Calculated properties

- single Ni atom on freestanding pristine monolayer GaSe, where it lands: r²SCAN+rVV10 Q_B(Ni) 0.04 e, μ_Ni (Hirshfeld) 0.00 Bohr magnetons, N↑ − N↓ 0 Bohr magnetons, shortest Ni–Se interatomic distance 2.34 Å, shortest Ni–Ga interatomic distance 2.36 Å
- clean NiAl(110), surface Ni atom (bonded to 6 Al and 3 Ni, and to S of the adsorbate; 0.1 Å below the adsorbate-free surface's top heavy atom) beside intact adsorbed SO2, coverage 1.08 per nm²: r²SCAN on r²SCAN+rVV10 geometries ground-state partial charge on Ni from Bader analysis -1.45 e, Ni Bader charge (core-hole state, incl. hole charge) -0.76 e